AlN(10-10) surface with one OH on every surface Al atom and one H on every surface N atom, etch step *Al + *OH + HF(g) + NH3(g) → *Al-F + H2O(g) + NH3(g) (HF turning OH into H2O, with NH3 as the proton's relay), A_cell = 0.93 nm² / r2SCAN+rVV10 (remark: the surface is metastable, as it has a lower form) / length of the newly formed Al–F bond in the product 1.68 Å